Computed values

compound	space group	method	result
Sr3Ta2O8	I41/a	G₀W₀@r²SCAN (with r²SCAN's spin-orbit coupling added)	minimum vertical band gap from one-shot GW with spin-orbit coupling 6.41 eV; calculated energy difference between the lowest direct and fundamental quasiparticle gaps (G₀W₀ including spin–orbit coupling) 0.00 eV
La2Y2O	P4/mmm	r²SCAN+rVV10	intermediate principal plasma energy normalized to the largest 1; fraction of incident solar radiation absorbed by a flat surface 36 %; daylight transmittance at a film thickness of 200 nm 0.00 %; localized surface plasmon resonance quality factor −ε_1/ε_2 at 555 nm 0.62; optical reflectivity at a wavelength of 555 nm 63 %; 555 nm reflectivity contrast between light polarizations 2 points
Pr3Pd2Ge3	Cmcm	DFT-r2SCAN	theoretical density 7.61 g cm⁻³; E_compound − E_competing phases 7 meV atom⁻¹; DOS at the Fermi level 0.32 per eV per atom
(110) Li2SrBi2 surface	P4/nmm	DFT-r2SCAN	workfunction 3.9 eV